an O vacancy near the interface of monoclinic HfO2(001) on amorphous SiO2, 2.0 Å into the amorphous SiO2 from interface 1 by DFT-r2SCAN (remark: one site in one model; a metastable level in HSE06; a nearby site is lower; a lower state of another sort isn't counted; the same calculation in HSE06 missed its lab check) => E(+1/0) − E_v, m-HfO₂ 3.29 eV